Relaxed structures from a DFT study of these cases:
- an N dangling bond (backed by three Ga) with added F near the interface of SiO2 on the polar faces of Al0.25Ga0.75N
- an N dangling bond (backed by three Ga) near the interface of SiO2 on the polar faces of Al0.25Ga0.75N

They can include metastable forms and reference structures, such as a clean host or a free molecule. Learned potentials proposed many of the starting structures, and made any amorphous part.

A periodic cell (Al20FGa59H5N75O73Si33, charge +1, net moment 1 μB), relaxed in r2SCAN:
266
Lattice="11.4786 0 0 -0.4415 11.4701 0 0.8757 -0.6175 24.9292" pbc="T T T"
F 3.546 3.171 0.099
N 2.285 8.862 0.437
N 8.485 7.166 0.475
N 4.66 10.976 0.559
N 9.351 4.144 0.671
N 6.211 4.895 0.715
N 3.272 5.788 0.693
N 0.14 6.444 0.69
N 5.428 7.91 0.654
N 1.861 0.399 0.847
N 7.265 1.864 0.85
N 0.941 3.411 0.836
N 10.737 9.549 0.838
N 7.796 10.306 0.832
N 10.385 1.113 0.913
N 4.4 2.382 0.886
Ga 8.01 5.42 1.243
Ga 10.27 7.709 1.231
Ga 4.105 9.242 1.21
Ga 6.804 0.049 1.338
Ga 3.719 0.619 1.291
Ga 11.058 4.724 1.337
Ga 1.88 7.102 1.251
Ga 7.219 8.505 1.295
Al 1.019 10.053 1.278
Ga 9.04 2.369 1.402
Al 5.009 6.18 1.369
Al 9.483 10.844 1.437
Al 0.587 1.648 1.452
Ga 6.063 3.195 1.49
Ga 2.489 4.266 1.475
N 3.726 0.829 3.246
N 8.026 5.444 3.229
N 1.965 7.008 3.239
N 10.267 7.716 3.206
N 7.156 8.478 3.245
N 4.104 9.211 3.211
N 1.096 9.977 3.19
N 6.775 0.078 3.287
N 0.628 1.639 3.31
N 8.977 2.398 3.341
N 2.805 3.997 3.308
N 11.161 4.689 3.276
N 5.004 6.215 3.265
N 9.444 10.791 3.306
N 5.917 3.2 3.381
Ga 1.94 0.317 3.88
Ga 10.323 1.114 3.937
Ga 4.128 2.634 3.901
Ga 9.38 4.205 3.93
Al 6.316 4.979 3.923
Al 3.27 5.765 3.915
Ga 0.153 6.482 3.881
Ga 8.509 7.219 3.896
Al 5.427 7.985 3.87
Al 2.378 8.757 3.883
Ga 10.776 9.495 3.869
Ga 7.663 10.264 3.918
Ga 4.584 11.002 3.919
Ga 7.218 1.854 3.968
Ga 1.004 3.42 3.956
N 1.94 0.337 5.814
N 4.111 2.647 5.837
N 6.323 4.969 5.809
N 3.231 5.752 5.8
N 0.185 6.449 5.844
N 8.522 7.243 5.844
N 5.414 8.023 5.776
N 2.405 8.735 5.802
N 10.777 9.51 5.81
N 10.321 1.11 5.863
N 7.19 1.835 5.894
N 0.996 3.444 5.869
N 9.441 4.212 5.868
N 7.624 10.306 5.869
N 4.599 11.005 5.874
Al 1.926 6.982 6.425
Al 6.767 0.083 6.488
Ga 3.701 0.841 6.475
Ga 0.618 1.617 6.48
Ga 8.981 2.395 6.463
Ga 5.894 3.182 6.485
Ga 2.785 3.954 6.455
Al 11.182 4.698 6.459
Ga 8.079 5.461 6.524
Ga 5.012 6.245 6.511
Ga 10.302 7.742 6.468
Ga 7.176 8.504 6.505
Al 4.141 9.251 6.457
Ga 1.058 10.027 6.464
Ga 9.433 10.777 6.457
N 11.188 4.667 8.337
N 1.934 6.96 8.318
N 6.764 0.105 8.379
N 3.677 0.888 8.424
N 0.655 1.575 8.415
N 8.98 2.383 8.376
N 5.866 3.224 8.433
N 2.817 3.916 8.383
N 10.282 7.771 8.409
N 4.181 9.231 8.367
N 1.073 10.094 8.422
N 9.443 10.765 8.387
N 8.038 5.442 8.469
N 5.062 6.245 8.497
N 7.137 8.48 8.464
Ga 2.384 8.756 8.931
Ga 10.313 1.1 8.983
Ga 7.21 1.907 9.031
Al 4.12 2.675 8.95
Ga 1.036 3.39 9.043
Ga 9.421 4.164 9.026
Ga 3.275 5.684 9.04
Ga 0.125 6.464 8.951
Ga 7.664 10.281 9.014
Ga 4.565 11.043 9.036
Al 1.965 0.369 9.056
Al 6.323 4.948 9.139
Ga 8.519 7.24 9.114
Ga 10.784 9.538 9.089
Al 5.425 8.008 9.16
N 4.092 2.728 10.782
N 10.307 1.118 10.883
N 9.44 4.102 10.933
N 0.16 6.489 10.87
N 2.366 8.685 10.865
N 7.701 10.29 10.927
N 2.002 0.391 11.002
N 7.26 1.916 10.978
N 1 3.308 10.983
N 3.206 5.72 11.021
N 4.538 11.025 11.02
N 6.322 4.931 11.097
N 8.541 7.244 11.051
N 5.348 8.078 11.148
N 10.835 9.581 11.084
Al 1.879 6.952 11.213
Ga 6.801 0.113 11.532
Ga 3.814 1.005 11.528
Ga 11.204 4.671 11.527
Al 0.558 1.538 11.568
Al 9.028 2.368 11.566
Ga 5.825 3.083 11.588
Ga 1.187 10.055 11.593
Ga 9.44 10.832 11.559
Ga 2.754 3.89 11.664
Ga 8.169 5.407 11.67
Ga 7.224 8.54 11.698
Al 3.95 9.338 11.668
Ga 4.981 6.213 11.807
Ga 10.336 7.741 11.752
O 5.072 1.974 13.035
O 2.683 9.764 13.112
O 11.722 0.942 13.181
H 2.801 3.782 13.182
O 6.952 -0.063 13.302
O 9.321 2.128 13.256
O 11.412 5.14 13.262
H 10.545 7.856 13.265
O 8.716 5.259 13.379
O 7.528 8.914 13.466
O 4.991 6.019 13.63
O 9.095 11.033 13.743
Si 10.307 1.078 13.969
Si 7.506 10.408 14.055
Si 10.106 5.236 14.192
Si 5.217 2.278 14.648
O 3.285 7.699 14.592
Si 3.02 9.283 14.683
O 6.402 3.414 14.756
O 4.413 10.044 14.913
Si 4.148 6.362 14.963
O 3.748 2.731 15.152
O 10.171 3.995 15.219
O 10.123 6.549 15.177
O 3.005 5.24 15.27
O 10.643 1.455 15.502
O 5.622 1.023 15.567
O 6.929 10.48 15.578
O 1.17 3.237 15.693
Si 2.702 3.752 15.841
O 1.916 9.546 15.833
O 7.773 5.592 15.887
Si 5.38 10.924 15.866
Si 11.083 2.952 16.017
Si 7.137 4.079 16.055
O 5.056 6.608 16.325
Si 8.969 6.669 16.286
O 8.661 8.268 16.517
O 8.142 3.011 16.739
O 10.95 9.652 16.652
O 5.928 4.285 17.123
Si 0.995 9.397 17.175
O 2.985 3.772 17.413
Si 9.499 9.391 17.351
O 4.869 10.591 17.356
O 10.633 3.066 17.581
Si 5.601 5.782 17.649
O 8.647 10.748 17.628
O 9.484 6.181 17.746
O 1.109 7.941 17.929
Si 9.076 2.97 18.076
O 1.458 10.545 18.248
O 6.931 6.291 18.48
O 4.403 5.652 18.718
Si 3.155 4.614 18.759
Si 5.387 -0.444 18.912
O 8.894 1.592 18.88
Si 8.437 5.783 18.918
O 9.9 8.907 18.853
Si 8.495 0.04 18.954
O 1.852 5.544 18.997
O 8.582 4.17 19.066
O 6.922 -0.077 19.151
O 4.518 0.909 19.167
Si 1.404 7.069 19.29
Si 1.697 -0.351 19.765
O 3.436 3.452 19.841
O 4.465 9.739 19.799
O 2.106 1.202 19.966
Si 3.593 1.87 20.107
O 2.611 7.825 20.059
Si 9.971 9.841 20.186
O 11.206 10.876 20.194
O 8.909 6.498 20.288
O 11.59 6.884 20.274
O 8.672 10.782 20.27
Si 3.279 9.135 20.723
O 2.165 10.304 20.827
Si 10.197 7.125 21.045
O 10.06 8.717 21.328
O 4.295 1.887 21.57
O 5.887 -0.212 22.026
O 3.653 8.729 22.268
Si 5.247 1.132 22.607
O 10.122 6.449 22.56
O 6.189 8.618 23.093
O 5.374 4.262 23.153
O 1.583 7.279 23.215
O 11.477 4.247 23.292
O 6.409 1.929 23.44
O 10.192 1.891 23.379
O 8.764 4.075 23.351
O 2.749 4.674 23.353
O 7.41 6.243 23.375
O 1.572 0.896 23.499
O 4.664 6.645 23.517
Si 2.684 8.384 23.535
Ga 6.047 10.349 23.456
O 8.222 -0.565 23.574
O 8.746 8.323 23.561
O 10.358 10.338 23.605
O 4.171 0.461 23.708
Ga 7.001 3.719 23.686
Ga 1.177 5.557 23.655
Si 8.965 6.739 23.656
O 1.906 9.826 23.677
Si 10.189 3.439 23.776
Si 4.205 5.104 23.791
Si 6.161 7.23 23.798
Ga 11.298 0.581 23.853
Si 2.701 -0.101 24.003
Si 8.886 9.849 23.987
H 1.87 2.792 24.74
H 11.559 9.032 24.747
H 8.096 1.226 24.753

A periodic cell (Al20FGa59H5N75O73Si33, charge +3, net moment 1 μB), relaxed in r2SCAN:
266
Lattice="11.4786 0 0 -0.4415 11.4701 0 0.8757 -0.6175 24.9292" pbc="T T T"
F 3.55 3.148 0.093
N 2.294 8.857 0.441
N 8.492 7.167 0.475
N 4.666 10.98 0.576
N 9.36 4.144 0.68
N 6.221 4.898 0.719
N 3.282 5.781 0.702
N 0.149 6.442 0.699
N 5.433 7.91 0.659
N 0.95 3.408 0.849
N 10.743 9.547 0.848
N 7.802 10.306 0.839
N 1.877 0.401 0.852
N 10.393 1.11 0.922
N 7.272 1.864 0.857
N 4.398 2.379 0.902
Ga 8.024 5.422 1.248
Ga 10.278 7.707 1.233
Ga 4.109 9.238 1.217
Ga 3.724 0.613 1.319
Ga 11.067 4.723 1.345
Ga 1.886 7.1 1.257
Ga 7.228 8.504 1.297
Al 1.027 10.051 1.28
Ga 6.817 0.049 1.351
Ga 9.051 2.369 1.408
Al 5.017 6.181 1.377
Al 9.49 10.842 1.444
Al 0.595 1.645 1.46
Ga 6.072 3.197 1.491
Ga 2.495 4.263 1.486
N 8.034 5.443 3.239
N 1.973 7.006 3.25
N 10.276 7.714 3.216
N 4.112 9.21 3.221
N 1.104 9.976 3.199
N 6.784 0.076 3.3
N 3.733 0.827 3.266
N 0.636 1.635 3.323
N 2.812 3.995 3.322
N 11.169 4.687 3.29
N 5.012 6.213 3.275
N 7.165 8.476 3.252
N 9.452 10.789 3.317
N 8.986 2.397 3.352
N 5.923 3.198 3.386
Ga 1.945 0.313 3.889
Ga 10.33 1.111 3.942
Ga 4.136 2.633 3.907
Ga 9.389 4.203 3.934
Al 6.324 4.977 3.925
Al 3.277 5.764 3.921
Ga 0.162 6.482 3.884
Ga 8.518 7.219 3.898
Al 5.436 7.984 3.873
Al 2.385 8.756 3.888
Ga 10.784 9.493 3.871
Ga 7.672 10.261 3.922
Ga 4.594 10.998 3.927
Ga 7.226 1.853 3.972
Ga 1.011 3.417 3.963
N 1.947 0.335 5.83
N 4.119 2.645 5.849
N 6.33 4.966 5.818
N 3.238 5.75 5.813
N 5.423 8.022 5.785
N 2.411 8.735 5.816
N 10.784 9.508 5.822
N 10.328 1.107 5.877
N 7.199 1.834 5.904
N 1.004 3.441 5.885
N 9.449 4.21 5.882
N 0.192 6.449 5.86
N 8.53 7.241 5.856
N 7.633 10.304 5.882
N 4.607 11.004 5.887
Al 1.933 6.982 6.428
Al 6.775 0.081 6.491
Ga 3.71 0.838 6.478
Ga 0.625 1.613 6.484
Ga 8.988 2.392 6.465
Ga 5.902 3.178 6.484
Ga 2.795 3.951 6.453
Al 11.19 4.698 6.46
Ga 8.086 5.459 6.517
Ga 5.021 6.245 6.506
Ga 10.31 7.742 6.466
Ga 7.183 8.504 6.502
Al 4.148 9.251 6.461
Ga 1.064 10.025 6.468
Ga 9.441 10.773 6.46
N 1.939 6.961 8.336
N 6.774 0.103 8.389
N 3.684 0.887 8.437
N 0.66 1.573 8.43
N 8.988 2.38 8.389
N 5.871 3.22 8.443
N 2.822 3.914 8.395
N 11.195 4.669 8.355
N 10.288 7.772 8.428
N 4.188 9.23 8.376
N 1.076 10.093 8.44
N 9.453 10.762 8.404
N 8.044 5.44 8.477
N 5.069 6.244 8.503
N 7.144 8.48 8.475
Al 4.13 2.668 8.947
Ga 0.135 6.466 8.945
Ga 2.394 8.763 8.938
Ga 10.32 1.096 8.993
Ga 7.217 1.903 9.031
Ga 1.045 3.382 9.027
Ga 9.422 4.162 9.018
Ga 3.285 5.686 9.027
Ga 7.672 10.281 9.02
Ga 4.572 11.042 9.037
Al 1.973 0.367 9.067
Al 6.324 4.944 9.13
Ga 8.52 7.239 9.097
Ga 10.794 9.54 9.094
Al 5.43 8.008 9.161
N 4.084 2.736 10.794
N 10.309 1.112 10.897
N 9.454 4.098 10.942
N 0.163 6.499 10.886
N 2.375 8.69 10.873
N 7.709 10.289 10.937
N 2.006 0.396 11.016
N 7.266 1.916 10.984
N 0.987 3.306 10.995
N 3.212 5.72 11.027
N 4.544 11.027 11.024
N 6.325 4.925 11.095
N 8.534 7.241 11.059
N 10.845 9.578 11.135
Al 1.893 6.965 11.213
N 5.354 8.078 11.159
Ga 6.801 0.111 11.535
Ga 3.819 1 11.549
Ga 11.211 4.677 11.524
Al 0.557 1.522 11.586
Al 9.028 2.357 11.583
Ga 5.836 3.078 11.594
Ga 2.761 3.903 11.605
Ga 1.213 10.064 11.636
Ga 9.433 10.835 11.6
Ga 8.146 5.409 11.652
Ga 10.328 7.74 11.693
Ga 7.214 8.554 11.711
Al 3.956 9.344 11.675
Ga 4.99 6.222 11.813
O 5.066 1.955 13.019
O 2.656 9.797 13.108
O 11.725 0.935 13.2
H 2.672 3.798 13.164
O 6.956 -0.059 13.303
O 9.341 2.147 13.271
O 11.405 5.151 13.261
H 10.411 7.811 13.269
O 8.73 5.188 13.354
O 7.545 8.921 13.475
O 4.992 5.987 13.624
O 9.092 11.044 13.753
Si 10.313 1.085 13.991
Si 7.5 10.417 14.075
Si 10.113 5.223 14.209
O 3.285 7.701 14.511
Si 5.203 2.272 14.635
O 6.396 3.398 14.734
Si 3.007 9.282 14.672
Si 4.129 6.365 14.941
O 4.407 10.035 14.884
O 3.721 2.761 15.078
O 10.083 6.587 15.114
O 2.967 5.25 15.22
O 10.191 4.021 15.257
O 10.641 1.468 15.52
O 5.571 1.02 15.566
O 6.904 10.492 15.586
O 1.167 3.241 15.71
Si 2.696 3.768 15.83
O 7.765 5.599 15.806
O 1.911 9.519 15.824
Si 5.348 10.918 15.866
Si 7.127 4.082 16.03
Si 11.088 2.952 16.056
O 5.016 6.616 16.309
Si 8.932 6.694 16.257
O 8.643 8.289 16.484
O 10.944 9.639 16.63
O 8.146 3.034 16.716
O 5.922 4.308 17.089
Si 0.985 9.383 17.169
Si 9.492 9.402 17.335
O 4.816 10.568 17.343
O 3.031 3.797 17.386
O 10.622 3.071 17.606
Si 5.586 5.797 17.634
O 8.653 10.767 17.603
O 9.466 6.178 17.694
O 1.097 7.927 17.915
Si 9.054 2.979 18.076
O 1.447 10.532 18.236
O 6.933 6.318 18.425
O 4.411 5.656 18.723
Si 3.16 4.621 18.754
O 9.879 8.905 18.833
Si 5.364 -0.446 18.894
Si 8.479 0.042 18.932
O 8.856 1.601 18.868
Si 8.429 5.798 18.891
O 8.555 4.187 19.049
O 1.851 5.542 18.978
O 6.903 -0.088 19.099
O 4.507 0.915 19.139
Si 1.397 7.064 19.281
Si 1.674 -0.36 19.75
O 3.423 3.446 19.822
O 4.455 9.761 19.822
O 2.085 1.195 19.936
O 2.608 7.822 20.045
Si 3.567 1.862 20.075
Si 9.946 9.841 20.17
O 8.646 10.779 20.248
O 11.18 10.876 20.17
O 8.907 6.511 20.255
O 11.586 6.884 20.265
Si 3.258 9.134 20.721
O 2.137 10.297 20.821
Si 10.19 7.129 21.031
O 10.043 8.72 21.314
O 4.26 1.858 21.547
O 5.96 -0.176 22.037
O 3.644 8.738 22.267
O 10.112 6.451 22.545
Si 5.225 1.146 22.588
O 6.167 8.624 23.104
O 5.375 4.24 23.161
O 1.59 7.271 23.218
O 8.787 4.086 23.35
O 11.488 4.243 23.296
O 10.193 1.886 23.397
O 6.39 1.967 23.391
O 2.754 4.656 23.366
O 7.409 6.235 23.38
O 1.585 0.899 23.512
O 4.678 6.624 23.51
Si 2.681 8.382 23.537
Ga 6.045 10.348 23.5
O 8.219 -0.563 23.588
O 8.729 8.322 23.563
O 10.36 10.336 23.609
O 4.189 0.422 23.681
Ga 7.03 3.773 23.685
Ga 1.186 5.551 23.66
Si 8.969 6.739 23.653
O 1.9 9.821 23.692
Si 10.204 3.437 23.783
Si 4.204 5.093 23.806
Si 6.163 7.231 23.803
Ga 11.307 0.577 23.857
Si 2.706 -0.108 24.008
Si 8.888 9.847 23.991
H 8.123 1.221 24.76
H 1.878 2.791 24.753
H 11.564 9.031 24.756

A periodic cell (Al20FGa59H5N75O73Si33, charge +4), relaxed in r2SCAN:
266
Lattice="11.4786 0 0 -0.4415 11.4701 0 0.8757 -0.6175 24.9292" pbc="T T T"
N 2.308 8.82 0.447
N 8.502 7.166 0.484
N 4.645 11.037 0.591
N 9.402 4.145 0.685
N 6.236 4.891 0.707
N 3.314 5.696 0.72
N 0.174 6.426 0.705
N 5.434 7.923 0.678
N 1.892 0.389 0.849
N 7.226 1.889 0.847
N 7.796 10.315 0.849
N 10.39 1.117 0.929
N 1.028 3.393 0.884
N 10.752 9.539 0.858
N 4.044 2.682 1.027
Ga 8.033 5.401 1.238
Ga 10.298 7.691 1.225
Ga 4.103 9.274 1.216
Ga 6.806 0.068 1.35
Ga 3.737 0.773 1.295
Ga 11.142 4.691 1.344
Ga 1.932 7.027 1.259
Ga 7.23 8.504 1.3
Al 1.05 10.04 1.272
Al 0.615 1.643 1.448
Ga 9.021 2.377 1.386
Ga 5.913 3.166 1.427
Al 5.026 6.173 1.376
Al 9.496 10.838 1.436
Ga 2.715 4.04 1.529
N 8.033 5.44 3.237
N 10.282 7.711 3.218
N 4.113 9.221 3.224
N 1.107 9.981 3.203
N 6.782 0.08 3.305
N 3.733 0.854 3.272
N 0.63 1.637 3.327
N 8.979 2.396 3.346
N 11.169 4.689 3.303
N 5.01 6.214 3.279
N 1.979 7.009 3.26
N 7.168 8.478 3.258
N 9.452 10.79 3.319
N 5.896 3.195 3.358
N 2.795 4.012 3.436
Ga 1.955 0.319 3.876
Ga 10.329 1.114 3.93
Ga 7.205 1.869 3.946
Ga 4.122 2.649 3.947
Ga 9.389 4.205 3.917
Al 6.315 4.965 3.906
Al 3.271 5.765 3.937
Ga 0.174 6.482 3.877
Ga 8.521 7.215 3.887
Al 5.433 7.985 3.867
Al 2.389 8.758 3.883
Ga 10.792 9.492 3.86
Ga 7.67 10.263 3.914
Ga 4.58 11.012 3.914
Ga 1.016 3.426 3.97
N 1.942 0.341 5.832
N 6.326 4.964 5.811
N 3.239 5.765 5.839
N 5.421 8.025 5.786
N 2.406 8.741 5.821
N 10.779 9.513 5.822
N 10.323 1.109 5.878
N 7.195 1.839 5.895
N 4.121 2.646 5.889
N 0.995 3.44 5.905
N 9.445 4.21 5.879
N 0.191 6.454 5.865
N 8.529 7.242 5.854
N 7.631 10.305 5.882
N 4.601 11.008 5.886
Al 1.932 6.991 6.435
Al 6.767 0.084 6.48
Ga 3.707 0.838 6.484
Ga 0.621 1.618 6.483
Ga 8.978 2.396 6.454
Ga 5.901 3.183 6.488
Ga 2.792 3.962 6.453
Al 11.186 4.704 6.457
Ga 8.076 5.461 6.506
Ga 5.02 6.249 6.508
Ga 10.307 7.743 6.46
Ga 7.177 8.504 6.496
Al 4.145 9.255 6.458
Ga 1.063 10.03 6.464
Ga 9.434 10.775 6.454
N 1.931 6.965 8.348
N 6.77 0.103 8.386
N 3.68 0.886 8.443
N 0.654 1.577 8.435
N 8.983 2.381 8.385
N 5.872 3.221 8.449
N 2.817 3.92 8.402
N 11.189 4.675 8.358
N 10.282 7.78 8.426
N 4.184 9.231 8.378
N 1.07 10.097 8.439
N 9.448 10.766 8.403
N 8.04 5.445 8.47
N 5.068 6.245 8.509
N 7.14 8.481 8.475
Al 4.126 2.669 8.947
Ga 0.132 6.471 8.947
Ga 2.389 8.767 8.943
Ga 10.319 1.098 8.992
Ga 7.211 1.901 9.032
Ga 1.045 3.388 9.03
Ga 9.419 4.167 9.016
Ga 3.282 5.689 9.035
Ga 7.668 10.283 9.02
Ga 4.566 11.039 9.04
Al 1.971 0.367 9.072
Al 6.321 4.946 9.136
Ga 8.521 7.24 9.098
Ga 10.796 9.544 9.102
Al 5.423 8.007 9.166
N 4.079 2.739 10.796
N 10.302 1.117 10.894
N 9.442 4.102 10.934
N 0.143 6.512 10.888
N 2.365 8.695 10.877
N 7.704 10.291 10.939
N 2.002 0.4 11.019
N 7.258 1.914 10.983
N 0.988 3.313 10.991
N 3.2 5.723 11.033
N 4.537 11.027 11.026
N 6.318 4.927 11.1
N 8.529 7.25 11.056
N 10.838 9.591 11.132
Al 1.881 6.97 11.221
N 5.346 8.08 11.162
Ga 6.785 0.114 11.538
Ga 11.2 4.679 11.524
Ga 3.814 1.005 11.555
Al 0.557 1.532 11.585
Al 9.014 2.365 11.585
Ga 5.825 3.083 11.602
Ga 2.754 3.905 11.628
Ga 1.208 10.072 11.649
Ga 9.426 10.84 11.618
Ga 8.135 5.412 11.663
Ga 10.317 7.751 11.721
Ga 7.2 8.552 11.715
Al 3.945 9.346 11.685
Ga 4.977 6.223 11.821
O 5.067 1.948 13.02
O 2.651 9.802 13.111
O 11.715 0.927 13.19
H 2.718 3.785 13.177
O 6.956 -0.061 13.302
O 9.337 2.146 13.267
O 11.409 5.14 13.255
H 10.401 7.853 13.283
O 8.727 5.198 13.354
O 7.537 8.925 13.473
O 4.999 5.996 13.63
O 9.087 11.044 13.75
Si 10.31 1.087 13.993
Si 7.497 10.417 14.084
Si 10.114 5.22 14.199
O 3.282 7.699 14.506
Si 5.202 2.269 14.641
O 6.396 3.393 14.733
Si 3.003 9.28 14.677
Si 4.129 6.368 14.947
O 4.405 10.03 14.884
O 3.721 2.754 15.085
O 10.092 6.576 15.119
O 10.186 4.016 15.247
O 2.973 5.246 15.219
O 10.641 1.47 15.518
O 5.571 1.013 15.567
O 6.898 10.49 15.59
O 1.167 3.243 15.706
Si 2.696 3.766 15.832
O 7.764 5.598 15.81
O 1.906 9.515 15.825
Si 5.339 10.911 15.874
Si 7.126 4.081 16.031
Si 11.089 2.956 16.054
O 5.011 6.619 16.316
Si 8.932 6.689 16.259
O 8.644 8.286 16.473
O 10.94 9.635 16.63
O 8.144 3.032 16.716
O 5.917 4.309 17.084
Si 0.98 9.374 17.171
Si 9.489 9.399 17.334
O 4.804 10.561 17.349
O 3.028 3.8 17.388
O 10.621 3.082 17.601
Si 5.586 5.796 17.64
O 8.649 10.764 17.597
O 9.466 6.181 17.697
O 1.091 7.916 17.91
Si 9.053 2.98 18.076
O 1.446 10.517 18.241
O 6.934 6.316 18.428
O 4.411 5.651 18.728
Si 3.157 4.621 18.76
O 9.867 8.898 18.833
Si 5.359 -0.44 18.897
Si 8.477 0.043 18.925
O 8.867 1.599 18.863
Si 8.43 5.797 18.897
O 8.553 4.186 19.049
O 1.849 5.541 18.985
O 6.898 -0.072 19.083
O 4.497 0.917 19.136
Si 1.397 7.065 19.281
Si 1.664 -0.371 19.752
O 3.413 3.44 19.826
O 4.461 9.778 19.848
O 2.065 1.188 19.92
O 2.615 7.83 20.03
Si 3.543 1.854 20.069
Si 9.934 9.836 20.169
O 8.634 10.776 20.243
O 11.17 10.866 20.17
O 8.914 6.505 20.261
O 11.59 6.897 20.272
Si 3.254 9.133 20.729
O 2.131 10.295 20.829
Si 10.193 7.131 21.038
O 10.03 8.721 21.319
O 4.212 1.82 21.551
O 6.039 -0.155 22.014
O 3.642 8.72 22.27
Si 5.229 1.136 22.556
O 10.121 6.461 22.555
O 5.44 4.286 23.084
O 6.133 8.629 23.139
O 6.439 2.006 23.231
O 1.605 7.24 23.216
O 11.523 4.231 23.286
O 10.211 1.883 23.41
O 8.834 4.106 23.35
O 2.791 4.62 23.354
O 7.418 6.238 23.394
O 1.617 0.87 23.506
O 4.695 6.581 23.538
Si 2.691 8.354 23.55
Ga 6.022 10.36 23.527
O 8.207 -0.562 23.593
O 4.24 0.288 23.624
O 8.715 8.328 23.571
O 10.358 10.339 23.635
Ga 7.077 3.807 23.667
Ga 1.233 5.519 23.66
Si 8.979 6.744 23.663
O 1.893 9.782 23.713
Ga 11.337 0.577 23.847
Si 10.239 3.438 23.788
Si 4.232 5.036 23.836
Si 6.165 7.226 23.826
Si 2.732 -0.149 24.007
Si 8.878 9.852 24.002
F 4.483 2.493 24.604
H 8.106 1.22 24.751
H 1.982 2.788 24.789
H 11.577 9.021 24.765
